Computed values

Rh3Mn2Mg (space group P4/mmm), Cd incorporated on the Mg sublattice (Cd_Mg), on 1 of 4 sublattice sites by hybrid DFT (HSE06) → density of states within about 0.4 eV of the Fermi level 0.494 states/eV per atom, spin polarisation near the Fermi level 26.40 %, largest spin moment on one atom 4.221 μB
L12 PtNi3 (space group Pm-3m) by SOGGA11 → density of states within about 0.4 eV of the Fermi level 1.605 states/eV per atom, spin polarisation near the Fermi level -45.18 %, largest spin moment on one atom 0.675 μB
MoTaC2 (space group P-6), neutral vacancy on the Mo sublattice (V_Mo) (3-fold site), 36-atom host supercell by HSE12s → density of states within about 0.4 eV of the Fermi level 0.229 states/eV per atom
AlCoRuHf (space group F-43m), Ga incorporated on the Al sublattice (Ga_Al), on 1 of 8 sublattice sites by DFT (LDA) → density of states within about 0.4 eV of the Fermi level 0.268 states/eV per atom
CuCaSrGe2Si (space group Fmmm), Na incorporated on the Ca sublattice (Na_Ca), on 1 of 4 sublattice sites by DFT-PBEsol → density of states within about 0.4 eV of the Fermi level 0.279 states/eV per atom
L12 Ru3Nb, Si incorporated on the Nb sublattice (Si_Nb), 25% Si doping by DFT-PBEsol → density of states within about 0.4 eV of the Fermi level 1.061 states/eV per atom
TaWS3Te, sheet by DFT-PBEsol → density of states within about 0.4 eV of the Fermi level 0.502 states/eV per atom
Y3MgBa3Se8 (space group R-3m), P incorporated on the Se sublattice (P_Se) (6-fold site), on 1 of 16 sublattice sites by hybrid DFT (HSE06) → density of states within about 0.4 eV of the Fermi level 0.153 states/eV per atom
SnZn8Cu4 (space group C2/m), neutral vacancy on the Zn sublattice (V_Zn) (14-fold site), 26-atom host supercell by DFT-PBEsol → density of states within about 0.4 eV of the Fermi level 0.290 states/eV per atom
Hf2VS4Se2 (space group P-3m1), neutral Hf-on-V antisite, 36-atom cell by HSE06+D3(BJ) → density of states within about 0.4 eV of the Fermi level 0.092 states/eV per atom, spin polarisation near the Fermi level 42.81 %, net spin moment of the cell 3.567 μB, largest spin moment on one atom 1.618 μB
Mn3Nb2Ge (space group P6_3/mmc) by EV93 → density of states within about 0.4 eV of the Fermi level 0.965 states/eV per atom, spin polarisation near the Fermi level 48.89 %, largest spin moment on one atom 1.281 μB
GaAu2Sr (space group P6_3/mmc), Ag incorporated on the Au sublattice (Ag_Au), on 1 of 16 sublattice sites by DFT (r2SCAN) → density of states within about 0.4 eV of the Fermi level 0.443 states/eV per atom
Ga2Cu2ScMg (space group P-3m1) by rev-vdW-DF2 → density of states within about 0.4 eV of the Fermi level 0.430 states/eV per atom
YSi3 (space group I4/mmm), Sn incorporated on the Si sublattice (Sn_Si) (site 2 of 2), on 1 of 24 sublattice sites by v2-sregTM → density of states within about 0.4 eV of the Fermi level 0.367 states/eV per atom
Fe25Ir2 (space group R3m), far pair by hybrid DFT (HSE06) → density of states within about 0.4 eV of the Fermi level 0.499 states/eV per atom, spin polarisation near the Fermi level -52.96 %, largest spin moment on one atom 3.013 μB
ZnCdGePbAs4 (space group C2) by AM05 → density of states within about 0.4 eV of the Fermi level 0.190 states/eV per atom
Al3FeZr3Si2 (space group P-62m), Hf incorporated on the Zr sublattice (Hf_Zr), 11.1% Hf doping by r2SCAN+rVV10+SOC → density of states within about 0.4 eV of the Fermi level 0.583 states/eV per atom
CoSi4 (space group P3_121), Ni incorporated on the Co sublattice (Ni_Co), on 1 of 6 sublattice sites by r2SCAN+rVV10 → density of states within about 0.4 eV of the Fermi level 0.217 states/eV per atom
Al5Mo (space group P6_322), Hf incorporated on the Mo sublattice (Hf_Mo), on 1 of 8 sublattice sites by r2SCAN+SOC → density of states within about 0.4 eV of the Fermi level 0.221 states/eV per atom
Sn2GeSi (space group P-6m2), neutral Li interstitial (Li_i), 32-atom host supercell by DFT (LDA) → density of states within about 0.4 eV of the Fermi level 0.203 states/eV per atom
MoTiC2 (space group R-3m), vanadium incorporated on the Mo sublattice, on 1 of 7 sublattice sites by rMS-RPBEl → density of states within about 0.4 eV of the Fermi level 0.344 states/eV per atom
TaWMo2S8 (space group Pm) by vdW-DF-cx → density of states within about 0.4 eV of the Fermi level 0.249 states/eV per atom
NiSb2 (space group Pa-3), neutral vacancy on the Sb sublattice (V_Sb), 24-atom host supercell by DFT-PBEsol → density of states within about 0.4 eV of the Fermi level 0.463 states/eV per atom
Al9LaCa2 (space group C2/m), neutral native La interstitial (La_i), 36-atom host supercell by DFT (r2SCAN) → density of states within about 0.4 eV of the Fermi level 0.410 states/eV per atom